DFT results

According to DFT-PBEsol, InAl5As3Bi3 in P3m1, no. 156 (in the InAl5As3Sb3 lattice) has an elastic stiffness c44 of 23.49 GPa, a Poisson's ratio νH in the Hill approximation of 0.317, an isotropic aggregate VP of 4.154 km/s, a vt (polycrystal) of 2.151 km/s and a θD^el of 239.1 K.
According to PET-OMat-S (machine-learned potential), Pt3In in I4/mmm, no. 139 has an elastic stiffness c44 of 64.49 GPa, a Poisson's ratio νH in the Hill approximation of 0.388, an isotropic aggregate VP of 3.760 km/s, a vt (polycrystal) of 1.609 km/s and a θD^el of 211.8 K. As measured, Pt3In (Cu3Au type, Pm-3m) has a Debye temperature of 272 K (calorimetric, extrapolated to 0 K).